Relaxed structures from a DFT study of S on P's site at the Ga core of the 30° Shockley partial in GaP (F-43m)

They can include metastable forms and reference structures, such as a clean host or a free molecule. Learned potentials proposed many of the starting structures, and made any amorphous part.

The defect in the dipole's cell (Ga288P287S, charge -1), relaxed in r2SCAN:
576
Lattice="20.6184 -18.908 0.9328 19.5518 18.908 -0.8187 0 0 15.4207" pbc="T T T"
P 12.014 9.038 -0.342
Ga 27.623 9.84 -0.274
P 16.534 5.893 -0.176
Ga 25.435 6.683 -0.199
P 18.74 9.033 -0.155
P 25.414 9.035 -0.198
Ga 14.257 9.817 -0.223
P 14.283 12.186 -0.198
Ga 16.596 3.533 -0.114
Ga 23.286 3.535 -0.094
P 23.224 5.891 -0.145
Ga 18.763 6.674 -0.144
Ga 20.967 9.819 -0.148
P 20.972 12.177 -0.112
Ga 16.526 12.964 -0.124
Ga 23.195 12.966 -0.137
P 23.217 15.322 -0.059
Ga 14.626 0.386 0.037
P 16.583 15.327 -0.041
Ga 18.825 16.129 -0.012
P 12.472 -0.45 0.116
Ga 25.826 -2.752 0.229
Ga 12.495 -2.815 0.26
P 28.168 -6.674 0.391
Ga 10.324 -6.057 0.435
P 10.348 -3.749 0.445
P 30.421 -3.451 0.386
Ga 30.407 -5.845 0.482
P 8.075 -6.733 0.577
Ga 5.877 -2.782 0.714
Ga 32.683 -2.704 0.825
P 5.925 -0.417 0.914
Ga 3.771 0.408 0.959
P 39.605 -0.409 1.065
Ga 37.418 0.396 1.12
P 32.859 -0.337 1.226
P 4.061 2.763 1.177
Ga 6.346 3.508 1.27
P 6.39 5.883 1.343
Ga 33.239 3.631 1.431
P 33.191 5.961 1.475
Ga 8.644 6.648 1.51
P 10.99 2.682 1.634
S 30.949 2.917 1.618
Ga 28.744 6.741 1.61
P 28.748 9.076 1.632
Ga 10.893 9.851 1.56
P 9.224 -0.618 1.655
Ga 13.214 3.516 1.734
P 13.163 5.884 1.659
P 26.554 5.907 1.724
Ga 15.398 6.672 1.738
P 15.385 9.037 1.717
Ga 24.303 9.823 1.739
P 17.734 2.747 1.835
P 24.404 2.746 1.839
Ga 19.95 3.533 1.846
Ga 26.601 3.554 1.775
P 19.888 5.891 1.791
Ga 22.108 6.677 1.783
P 22.083 9.033 1.775
Ga 17.62 9.818 1.77
P 17.634 12.18 1.805
P 24.302 12.175 1.772
Ga 19.866 12.968 1.825
P 28.88 -0.386 1.875
Ga 24.531 0.386 1.936
P 19.908 15.328 1.906
Ga 22.135 16.132 1.892
P 15.698 -0.406 1.994
P 22.324 -0.405 1.973
Ga 11.325 0.349 1.99
Ga 17.888 0.39 1.971
P 18.001 -16.142 2.125
Ga 20.234 -15.343 2.099
P 20.236 -3.546 2.105
Ga 15.792 -2.764 2.113
Ga 22.457 -2.764 2.109
P 20.296 -12.982 2.169
Ga 15.874 -12.18 2.22
Ga 22.533 -12.199 2.186
P 15.867 -9.828 2.242
P 22.552 -9.835 2.207
Ga 18.092 -9.045 2.202
P 18.069 -6.688 2.183
P 24.781 -6.693 2.225
Ga 13.627 -5.929 2.242
Ga 20.292 -5.905 2.171
P 13.597 -3.576 2.191
P 26.974 -3.535 2.201
Ga 29.207 -2.718 2.241
Ga 11.433 -9.096 2.35
Ga 24.791 -9.06 2.258
Ga 27.017 -5.902 2.293
Ga 9.217 -2.906 2.324
Ga 30.942 0.58 2.299
P 29.28 -9.872 2.396
P 11.432 -6.768 2.357
P 31.532 -6.671 2.443
Ga 6.968 -5.942 2.525
P 6.982 -3.599 2.591
Ga 33.783 -5.914 2.651
P 33.833 -3.545 2.733
Ga 36.102 -2.783 2.829
Ga 7.237 0.32 2.799
P 2.676 -0.409 2.86
Ga 0.5 0.402 2.915
P 36.327 -0.421 3.035
Ga 34.141 0.349 3.13
P 7.517 2.675 3.183
P 34.227 2.745 3.332
Ga 32.106 6.736 3.437
Ga 9.796 3.424 3.505
P 9.778 5.825 3.462
P 29.865 6.024 3.529
P 12.016 9.04 3.513
Ga 29.832 3.719 3.642
Ga 12.012 6.656 3.562
Ga 14.256 9.825 3.633
Ga 27.632 9.846 3.579
P 14.369 2.74 3.698
P 27.711 2.745 3.691
Ga 16.592 3.531 3.743
P 16.535 5.892 3.68
P 23.228 5.893 3.71
Ga 18.763 6.674 3.712
Ga 25.44 6.692 3.66
P 18.743 9.034 3.699
P 25.418 9.043 3.656
Ga 20.97 9.822 3.707
P 14.276 12.196 3.659
P 20.979 12.18 3.74
Ga 16.521 12.968 3.736
Ga 23.204 12.975 3.715
Ga 27.792 0.358 3.827
P 21.076 2.744 3.786
Ga 23.285 3.535 3.763
P 16.572 15.33 3.826
P 23.243 15.33 3.784
Ga 18.814 16.129 3.85
P 19.001 -0.4 3.912
P 25.6 -0.409 3.904
Ga 14.547 0.383 3.887
Ga 21.205 0.386 3.892
P 21.325 -16.14 4.019
Ga 23.577 -15.349 4.042
Ga 19.112 -2.758 4.023
P 12.364 -0.424 3.961
Ga 16.9 -15.345 4.065
P 16.96 -12.983 4.135
P 23.643 -12.985 4.115
Ga 19.189 -12.195 4.105
P 19.2 -9.834 4.129
Ga 21.431 -9.052 4.131
P 21.413 -6.691 4.109
Ga 16.953 -5.902 4.112
Ga 23.644 -5.913 4.136
P 23.588 -3.553 4.061
P 16.902 -3.546 4.051
Ga 12.46 -2.783 4.1
Ga 25.814 -2.762 4.096
Ga 25.896 -12.225 4.195
P 25.92 -9.849 4.199
Ga 14.762 -9.043 4.182
P 14.74 -6.693 4.17
P 28.171 -6.674 4.245
P 30.439 -3.45 4.24
P 12.547 -9.838 4.268
Ga 28.162 -9.059 4.299
Ga 10.305 -5.96 4.272
Ga 30.412 -5.845 4.335
P 10.286 -3.628 4.265
P 8.079 -6.721 4.428
Ga 5.912 -2.757 4.557
Ga 32.727 -2.744 4.672
P 6.028 -0.404 4.715
Ga 3.849 0.387 4.766
Ga 31.007 0.635 4.773
P 39.567 -0.408 4.945
Ga 37.374 0.394 5.011
P 4.08 2.751 5.02
P 33.051 -0.416 5.079
Ga 6.372 3.471 5.114
P 6.401 5.861 5.187
Ga 33.196 3.628 5.29
P 33.214 5.967 5.34
P 31.001 2.877 5.449
Ga 8.649 6.64 5.357
Ga 10.893 9.85 5.415
P 9.077 -0.558 5.503
P 10.983 2.678 5.498
P 13.162 5.883 5.515
Ga 28.751 6.747 5.497
P 28.747 9.085 5.494
Ga 13.199 3.512 5.592
Ga 26.599 3.553 5.623
P 19.888 5.89 5.647
P 26.556 5.91 5.579
Ga 15.396 6.672 5.592
Ga 22.108 6.677 5.638
P 15.387 9.037 5.57
P 22.083 9.033 5.63
Ga 17.622 9.818 5.624
Ga 24.303 9.826 5.595
P 24.302 12.177 5.625
P 29.058 -0.345 5.726
P 17.729 2.748 5.692
P 24.399 2.747 5.695
Ga 19.948 3.531 5.703
P 17.641 12.179 5.657
Ga 19.873 12.97 5.677
Ga 22.156 16.135 5.734
P 15.663 -0.399 5.838
P 22.301 -0.407 5.844
Ga 17.863 0.39 5.819
Ga 24.499 0.387 5.819
P 19.924 15.329 5.754
Ga 11.162 0.318 5.864
P 17.985 -16.143 5.981
Ga 20.222 -15.345 5.954
P 20.293 -12.983 6.025
Ga 22.531 -12.198 6.042
P 18.067 -6.683 6.044
Ga 20.29 -5.903 6.03
P 13.568 -3.552 6.039
P 20.23 -3.545 5.966
Ga 15.768 -2.756 5.966
Ga 22.451 -2.764 5.969
Ga 15.878 -12.169 6.08
P 15.872 -9.818 6.103
P 22.553 -9.833 6.062
Ga 24.794 -9.057 6.111
Ga 18.094 -9.038 6.061
P 24.788 -6.688 6.078
Ga 13.612 -5.905 6.096
Ga 27.026 -5.893 6.146
P 26.996 -3.522 6.053
Ga 29.234 -2.689 6.091
P 29.282 -9.878 6.249
Ga 11.422 -9.058 6.204
P 11.408 -6.719 6.197
Ga 9.174 -2.761 6.197
P 31.53 -6.672 6.301
Ga 6.966 -5.929 6.376
P 6.978 -3.594 6.447
Ga 33.78 -5.916 6.518
P 33.824 -3.549 6.616
Ga 36.087 -2.772 6.698
P 2.728 -0.405 6.683
Ga 7.304 0.313 6.722
Ga 0.544 0.399 6.751
P 36.26 -0.406 6.933
Ga 34.058 0.419 7.056
P 7.506 2.688 7.061
P 34.237 2.785 7.196
P 9.778 5.834 7.319
Ga 32.092 6.742 7.286
Ga 9.78 3.435 7.353
Ga 29.882 3.61 7.408
P 29.876 5.961 7.389
Ga 12.012 6.659 7.416
P 12.018 9.042 7.368
Ga 27.627 9.859 7.434
P 27.708 2.775 7.546
P 16.533 5.894 7.535
Ga 25.44 6.688 7.517
P 25.418 9.042 7.511
Ga 14.26 9.82 7.487
P 14.286 12.188 7.513
Ga 27.873 0.421 7.623
P 14.363 2.742 7.554
P 21.073 2.743 7.643
Ga 16.584 3.532 7.599
Ga 23.285 3.536 7.62
P 23.226 5.893 7.566
Ga 18.761 6.674 7.568
P 18.743 9.035 7.555
Ga 20.97 9.822 7.562
P 20.979 12.181 7.596
Ga 16.529 12.967 7.587
Ga 23.204 12.977 7.568
P 23.241 15.333 7.641
P 25.665 -0.396 7.729
Ga 14.518 0.382 7.744
P 16.591 15.328 7.672
Ga 18.835 16.129 7.699
P 12.335 -0.411 7.815
P 18.968 -0.4 7.772
Ga 21.177 0.384 7.755
P 21.335 -16.141 7.864
Ga 23.587 -15.353 7.88
Ga 16.907 -15.341 7.933
P 16.881 -3.54 7.907
P 23.598 -3.547 7.912
Ga 19.095 -2.757 7.879
Ga 25.826 -2.752 7.942
P 16.966 -12.98 7.992
P 23.647 -12.988 7.964
Ga 19.192 -12.193 7.962
Ga 25.901 -12.229 8.033
P 25.921 -9.852 8.047
P 19.206 -9.832 7.983
Ga 14.751 -9.034 8.038
Ga 21.435 -9.05 7.986
P 14.723 -6.681 8.025
P 21.419 -6.689 7.962
Ga 16.941 -5.896 7.968
Ga 23.65 -5.909 7.988
Ga 12.434 -2.762 7.961
P 12.531 -9.818 8.123
P 28.169 -6.678 8.1
Ga 10.292 -5.925 8.128
P 10.259 -3.597 8.117
P 30.425 -3.454 8.1
Ga 28.163 -9.062 8.15
Ga 30.407 -5.845 8.192
P 8.074 -6.712 8.28
Ga 5.911 -2.759 8.41
Ga 32.693 -2.708 8.538
P 6.019 -0.4 8.588
Ga 3.846 0.394 8.621
P 39.623 -0.41 8.788
Ga 37.431 0.394 8.84
P 32.864 -0.358 8.942
P 4.073 2.759 8.873
Ga 6.355 3.508 8.955
P 6.394 5.886 9.043
Ga 33.167 3.61 9.153
P 33.206 5.956 9.186
Ga 8.647 6.647 9.211
P 30.956 2.888 9.329
Ga 28.757 6.747 9.324
P 28.745 9.089 9.34
Ga 10.895 9.851 9.27
P 10.975 2.688 9.351
Ga 13.193 3.516 9.445
P 13.161 5.886 9.371
P 26.561 5.909 9.434
Ga 15.395 6.672 9.448
P 15.386 9.038 9.428
Ga 24.302 9.823 9.448
P 9.079 -0.542 9.51
P 17.722 2.746 9.548
Ga 26.61 3.549 9.49
P 19.885 5.888 9.503
Ga 22.106 6.675 9.495
P 22.082 9.032 9.485
Ga 17.622 9.82 9.48
P 17.641 12.183 9.516
P 24.299 12.174 9.481
Ga 19.874 12.973 9.534
P 28.887 -0.394 9.59
Ga 24.531 0.388 9.645
P 24.407 2.748 9.55
Ga 19.944 3.528 9.56
P 19.927 15.333 9.616
Ga 22.163 16.137 9.595
P 15.618 -0.396 9.712
P 22.324 -0.406 9.68
Ga 11.163 0.337 9.733
Ga 17.832 0.388 9.685
P 18.01 -16.144 9.835
Ga 20.239 -15.348 9.806
P 20.234 -3.545 9.813
Ga 15.751 -2.752 9.827
Ga 22.456 -2.763 9.818
P 20.301 -12.985 9.879
Ga 15.87 -12.174 9.931
Ga 22.537 -12.202 9.893
P 15.872 -9.822 9.95
P 22.554 -9.838 9.916
Ga 18.094 -9.041 9.911
P 18.07 -6.684 9.891
P 24.781 -6.697 9.932
Ga 20.292 -5.903 9.88
P 13.545 -3.541 9.902
P 26.973 -3.541 9.909
Ga 29.202 -2.717 9.949
Ga 30.937 0.627 9.948
Ga 24.793 -9.063 9.962
Ga 13.6 -5.894 9.956
Ga 27.016 -5.906 10.001
P 29.282 -9.873 10.105
Ga 11.411 -9.029 10.062
P 11.385 -6.678 10.069
Ga 9.162 -2.76 10.066
P 31.533 -6.671 10.154
Ga 6.963 -5.939 10.231
P 6.976 -3.604 10.3
Ga 33.785 -5.917 10.363
P 33.838 -3.552 10.446
Ga 36.105 -2.783 10.54
Ga 7.255 0.368 10.546
P 2.758 -0.402 10.564
Ga 0.557 0.396 10.626
P 36.33 -0.422 10.747
Ga 34.143 0.358 10.838
P 7.479 2.722 10.907
P 34.251 2.75 11.033
Ga 32.096 6.743 11.121
Ga 9.762 3.437 11.196
P 9.773 5.834 11.178
P 29.862 6.023 11.249
P 12.016 9.041 11.225
Ga 29.881 3.702 11.264
Ga 12.009 6.656 11.272
Ga 14.256 9.824 11.344
Ga 27.634 9.846 11.29
P 14.35 2.735 11.411
P 27.729 2.757 11.408
P 16.528 5.887 11.391
P 23.231 5.892 11.42
Ga 18.758 6.671 11.423
Ga 25.444 6.69 11.367
P 18.741 9.032 11.41
P 25.419 9.043 11.366
Ga 20.969 9.821 11.417
P 14.279 12.195 11.372
Ga 16.523 12.969 11.445
Ga 23.207 12.974 11.425
Ga 27.796 0.372 11.529
P 21.079 2.743 11.496
Ga 16.579 3.524 11.457
Ga 23.29 3.534 11.473
P 20.98 12.181 11.452
P 16.578 15.331 11.536
P 23.249 15.334 11.504
P 18.995 -0.401 11.605
P 25.605 -0.408 11.609
Ga 14.472 0.378 11.637
Ga 21.201 0.385 11.593
Ga 18.822 16.13 11.556
P 21.337 -16.142 11.727
Ga 23.586 -15.353 11.738
P 16.895 -3.545 11.748
Ga 19.106 -2.759 11.727
P 12.251 -0.415 11.736
Ga 16.909 -15.347 11.777
P 16.968 -12.984 11.84
P 23.648 -12.988 11.823
Ga 19.194 -12.196 11.812
P 19.205 -9.834 11.835
Ga 21.435 -9.053 11.839
P 21.415 -6.692 11.816
Ga 16.95 -5.9 11.815
Ga 23.646 -5.915 11.844
P 23.59 -3.554 11.768
Ga 12.427 -2.763 11.839
Ga 25.815 -2.761 11.801
Ga 25.896 -12.214 11.89
P 25.919 -9.842 11.905
Ga 14.76 -9.037 11.883
P 14.735 -6.688 11.865
P 30.438 -3.45 11.948
P 12.543 -9.825 11.956
Ga 28.163 -9.057 12.006
P 28.172 -6.673 11.955
Ga 10.269 -5.891 12.019
Ga 30.412 -5.842 12.044
P 10.221 -3.529 12.034
P 8.068 -6.718 12.142
Ga 5.929 -2.786 12.267
Ga 32.728 -2.744 12.377
Ga 31 0.612 12.429
P 6.107 -0.421 12.452
Ga 3.902 0.394 12.502
P 39.587 -0.407 12.646
Ga 37.387 0.394 12.712
P 4.08 2.761 12.734
P 33.048 -0.419 12.78
Ga 6.346 3.535 12.812
P 6.391 5.902 12.9
Ga 33.192 3.623 12.968
P 33.214 5.963 13.025
P 31.002 2.859 13.142
Ga 8.646 6.654 13.068
Ga 10.894 9.854 13.126
P 10.937 2.664 13.218
P 13.149 5.868 13.229
Ga 28.751 6.745 13.194
P 28.747 9.082 13.208
Ga 13.185 3.493 13.305
Ga 26.61 3.551 13.321
P 26.557 5.908 13.291
Ga 15.388 6.662 13.303
Ga 22.107 6.674 13.346
P 15.382 9.029 13.281
P 22.08 9.03 13.34
Ga 17.619 9.813 13.334
Ga 24.3 9.817 13.304
P 24.293 12.168 13.342
P 29.058 -0.348 13.43
P 17.732 2.745 13.399
P 24.408 2.747 13.409
Ga 19.95 3.53 13.411
P 19.887 5.888 13.356
P 17.639 12.176 13.368
Ga 19.871 12.968 13.387
Ga 22.152 16.135 13.448
P 15.686 -0.408 13.53
P 22.306 -0.408 13.544
Ga 17.881 0.388 13.517
Ga 24.504 0.386 13.521
P 19.921 15.329 13.466
P 17.996 -16.143 13.693
Ga 20.232 -15.347 13.665
P 20.296 -12.984 13.734
Ga 22.534 -12.199 13.749
P 18.07 -6.685 13.745
Ga 20.293 -5.905 13.735
P 13.582 -3.571 13.737
P 20.234 -3.547 13.668
Ga 15.78 -2.765 13.672
Ga 22.454 -2.765 13.674
Ga 11.17 0.343 13.728
Ga 15.879 -12.172 13.777
P 15.874 -9.821 13.802
P 22.554 -9.834 13.772
Ga 24.794 -9.057 13.821
Ga 18.096 -9.041 13.765
P 24.787 -6.689 13.788
Ga 13.621 -5.922 13.801
P 26.993 -3.524 13.76
Ga 29.229 -2.688 13.794
Ga 11.425 -9.074 13.895
P 11.415 -6.738 13.888
Ga 27.025 -5.894 13.855
P 29.281 -9.868 13.961
P 31.53 -6.668 14.011
Ga 6.958 -5.961 14.094
Ga 9.168 -2.888 14.075
Ga 33.779 -5.913 14.229
P 6.953 -3.621 14.182
P 33.821 -3.544 14.326
Ga 36.086 -2.772 14.404
P 2.738 -0.403 14.398
Ga 0.547 0.4 14.457
Ga 7.069 0.386 14.468
P 36.26 -0.404 14.634
Ga 34.057 0.413 14.742
P 9.162 -0.605 14.789
P 7.459 2.725 14.759
P 34.229 2.781 14.886
Ga 29.863 3.63 15.035
P 9.766 5.836 15.034
Ga 32.104 6.73 14.966
Ga 9.759 3.443 15.072
P 29.883 5.965 15.103
Ga 12.007 6.654 15.129
Ga 27.873 0.412 15.315
P 14.375 2.735 15.262
P 27.717 2.769 15.266
P 25.664 -0.394 15.439
P 21.076 2.742 15.351
P 18.99 -0.403 15.469
Ga 21.192 0.384 15.458
P 21.335 -16.14 15.581
Ga 23.583 -15.35 15.598
Ga 16.911 -15.338 15.639
P 16.9 -3.55 15.608
P 23.598 -3.546 15.622
Ga 19.11 -2.76 15.584
P 16.963 -12.978 15.697
P 23.645 -12.986 15.677
Ga 19.193 -12.193 15.669
P 19.204 -9.832 15.691
Ga 14.76 -9.049 15.739
Ga 21.435 -9.05 15.695
P 14.737 -6.698 15.725
P 21.418 -6.688 15.672
Ga 16.952 -5.906 15.672
Ga 23.65 -5.909 15.699
Ga 25.895 -12.218 15.755
P 12.541 -9.839 15.815
P 25.918 -9.844 15.764
Ga 28.161 -9.057 15.864
